Calculated properties

Task: estimate the harmonic transition-state theory on optB88-vdW//rev-vdW-DF2 result for the reaction Ir(EtCp)(chd)* → Ir(cyclo[CH2CHCHCHCHCH])(EtCp)* + H* on Ir(211) (chd: 1,3-cyclohexadiene) (remark: the same calculation in rev-vdW-DF2 missed its lab check on barriers; an adsorbate's ring lies on the surface, and has nearly left its metal; DFT didn't follow the whole path).
Answer: log10 of the forward rate constant in s⁻¹ (200 °C) 11.5, log10 of the forward rate constant in s⁻¹ (300 °C) 11.8, log10 of the forward rate constant in s⁻¹ (400 °C) 11.9 and log10 of the backward rate constant in s⁻¹ (300 °C, per site at unit coverages) 0.5